r²SCAN+D3(BJ) gives C18H16O2 (P21/c) a mean distance from the O site to its 2 nearest neighbours of 1.374 Å. r²SCAN+D3(BJ) predicts that C26H16O2 (P2/c) has a mean distance from the O site to its 2 nearest neighbours of 1.374 Å.